Within SOGGA11, Ca_Y (5-fold site) in Y₅Ir₃ in #9 (1 in 20) (remark: doubtful: it includes the strain energy of another functional's geometry) is found to have an energy of substitution of 0.87 eV.